First-principles data

Crystal & Space group & Functional & Largest atomic moment [μB] & Magnetisation [T] & Lead of parallel spins over the best other order [meV per magnetic atom] \\
\hline
PtSc2MoO6 & Cmmm & r2SCAN & 1.26 & 0.00 & -2 \\